Relaxed structures from a DFT study of Hf on Y's site next to Hf on Y's site in Y2O3 (Ia-3); on the Y site with 6 O at 2.25 to 2.33 Å

They can include metastable forms, forms that only their symmetry keeps from distorting, and reference structures, such as a clean host or a free molecule. Many lattices were held, and may come from another functional. Learned potentials proposed many of the starting structures, and made any amorphous part.

A supercell with the defect (2 Hf, 96 O and 62 Y atoms), relaxed in r2SCAN:
160
Lattice="0 -10.6089 -10.6089 -10.6089 10.6089 0 10.6089 0 -10.6089" pbc="T T T"
O 6.796 -6.683 -20.17
O 9.558 -9.111 -19.834
O 1.381 -1.042 -19.755
Y 7.607 -5.304 -18.564
Y -2.32 -0.005 -18.558
Y 5.292 -2.645 -18.234
Y -0.001 2.645 -18.223
O 9.233 -6.355 -17.413
O 3.925 -4.26 -17.402
O 1.371 1.039 -17.414
O 6.346 -6.798 -17.279
O 1.045 -3.814 -17.288
O -1.029 -1.489 -17.299
O 6.78 -3.927 -16.956
O 3.786 -1.368 -16.98
O -1.489 1.378 -16.951
Y 7.941 -7.633 -15.903
Y 0.01 -5.316 -15.905
Y 5.3 -5.312 -15.909
Y 2.655 -2.996 -15.915
Y -2.633 -2.33 -15.922
Y 0.003 -0.006 -15.91
Y 2.65 2.303 -15.915
O -1.475 -3.948 -14.861
O 9.114 -3.925 -14.873
O 1.5 -1.388 -14.867
O 3.806 -6.695 -14.835
O -3.865 1.366 -14.848
O 4.259 -3.82 -14.531
O -4.16 -1.521 -14.531
O 6.327 -1.492 -14.542
O 1.045 1.493 -14.536
O -1.052 3.81 -14.536
O 6.666 -6.356 -14.395
O 1.389 -4.282 -14.398
O -1.35 -1.043 -14.414
O 3.926 1.03 -14.431
O 3.861 -9.573 -14.327
Y 5.287 -7.978 -13.582
Y 0.006 -2.657 -13.6
Y 2.998 -5.302 -13.253
Y -2.985 -0.003 -13.266
Y 2.308 -0.001 -13.26
Y 7.606 0.001 -13.26
Y -2.305 5.302 -13.267
Y -2.301 -5.318 -13.247
Y -5.416 -2.563 -13.01
Y 0.077 -8.002 -12.875
Y 5.303 -2.647 -12.919
Y 0.008 2.657 -12.919
O -3.914 -4.27 -12.11
O 6.681 -4.27 -12.105
O 3.925 -1.045 -12.107
O -6.755 -0.879 -12.053
O -1.373 1.054 -12.102
O 1.385 4.257 -12.098
O 1.465 -6.358 -11.99
O -1.028 -3.82 -11.976
O 1.043 -1.493 -11.986
O -4.243 1.524 -11.98
O 6.359 1.494 -11.986
O 4.269 3.813 -11.987
O -1.026 6.828 -11.985
O 4.15 -6.889 -11.891
O 3.817 -3.936 -11.655
O 6.795 -1.381 -11.655
O -3.867 -1.348 -11.653
O -1.445 -6.695 -11.641
O 1.499 1.379 -11.65
O -1.486 3.942 -11.648
O 1.469 -9.007 -11.337
Y 0.036 -10.567 -10.623
Hf 2.633 -7.548 -10.565
Y -5.295 -5.282 -10.631
Y -0.006 -5.287 -10.591
Y 5.309 -5.295 -10.609
Y -2.687 -2.983 -10.635
Y -7.953 -2.269 -10.626
Y 2.65 -2.307 -10.607
Y -0.003 -0.001 -10.61
Y 5.302 0.003 -10.607
Y -5.315 0.056 -10.622
Y -2.641 2.323 -10.61
Y 7.961 2.313 -10.605
Y 2.662 3 -10.606
Y 0.018 5.315 -10.617
Y -2.645 7.622 -10.611
O 1.491 -3.923 -9.553
O -1.508 -1.371 -9.577
O 3.815 1.382 -9.556
O -6.877 1.518 -9.622
O -3.828 3.936 -9.577
O 1.504 6.704 -9.576
O -1.478 9.241 -9.578
O 1.155 -6.838 -9.259
O 4.268 -1.498 -9.26
O -4.268 -3.8 -9.233
O -6.35 -1.439 -9.243
O -1.049 1.497 -9.232
O 1.045 3.822 -9.23
O -6.742 4.256 -9.175
O -4.259 6.782 -9.249
O -1.383 -4.26 -9.116
O 1.371 -1.039 -9.121
O 6.679 1.044 -9.113
O -3.956 1.072 -9.109
O 3.931 4.263 -9.112
O -1.369 6.353 -9.122
Y -0.003 -2.644 -8.281
Y 5.298 2.643 -8.277
Y -5.312 2.679 -8.31
Y 0.005 7.964 -8.307
Y -7.628 0.028 -7.976
Y -2.325 0.003 -7.967
Y 2.986 -0.001 -7.957
Y -2.976 5.3 -7.961
Y 2.312 5.306 -7.959
Y 2.314 -5.256 -7.91
Y 0.004 2.653 -7.617
Y -5.297 7.95 -7.631
O -3.943 -1.045 -6.808
O 1.36 1.049 -6.772
O -1.362 4.263 -6.792
O -6.651 6.329 -6.791
O -3.93 9.539 -6.786
O 1.037 -3.8 -6.672
O -1.072 -1.477 -6.685
O -6.358 1.496 -6.713
O -4.231 3.781 -6.705
O 4.238 1.478 -6.633
O 3.803 -1.407 -6.455
O -1.508 1.388 -6.366
O -9.118 3.925 -6.357
O -3.787 6.66 -6.366
O 1.508 3.917 -6.338
Y 0.019 -5.285 -5.31
Y -2.67 -2.308 -5.311
Y -5.312 0.002 -5.317
Y -0.05 0.022 -5.289
Y 2.637 2.291 -5.279
Y -2.634 2.989 -5.296
Y -5.279 5.266 -5.317
Y -7.835 7.681 -5.175
Y -5.389 10.487 -5.224
O 1.374 -1.38 -4.331
O -3.812 1.366 -4.272
O -6.789 3.885 -4.269
O -0.976 3.764 -3.913
O -6.251 6.644 -3.915
O -1.419 -1.05 -3.813
O 1.142 1.332 -3.816
O -3.893 4.225 -3.812
O -9.213 6.357 -3.796
Y -0.015 -2.648 -3.019
Y -5.3 2.643 -3
Hf 2.524 -0.329 -2.919
Y -7.592 5.297 -2.655
O -1.352 1.04 -1.504
O -9.44 9.249 -1.534
O -6.798 6.726 -1.048
